Calculated properties

At the r2SCAN+rVV10 level, an F atom (in F4Mo; bonded to Mo) of reacted MoF6 (split into F4Mo (on W) and 2 × F (on W)) on clean W(110) (θ = 0.88 nm⁻²) (remark: other products may be lower) shows a bond length d(F-Mo) of 1.88 Å and a vertical offset Δz from the highest non-H atom of the pre-adsorption surface of 3.2 Å.